Simulation summary

When triclinic Ge2Si13Yb9 (P1, #1) (two dopants in close proximity) is calculated with HSE06, the density of states within about 0.4 eV of the Fermi level is 0.373 states/eV per atom. We ran MGGAC on a (10-10)-oriented film of BiMg5 (film thickness ca. 8 Å, Miller–Bravais indices {11-20} in the hexagonal parent, In substitution at the outermost Mg positions) and found that its work function is 3.93 eV.